Simulation summary

1. MoW$_3$S$_8$ (molybdenum tungsten sulfide) [Imm2, orthorhombic], -1% biaxial strain in the (010) plane: DFT-LDA (remark: doubtful) conduction-band effective mass 0.47 mₑ